First-principles data

crystal & space group & case & theory & formation energy with Fermi level at valence band top (charge +1) [eV] & formation energy with Fermi level at valence band top (charge 0) [eV] & formation energy with Fermi level at valence band top (charge -1) [eV] \\
\hline
Ag4P2S7 & C2/c & interstitial Ag, in the growth that favours it most & r²SCAN with HSE06 band edges & -0.14 & 1.74 & 3.35 \\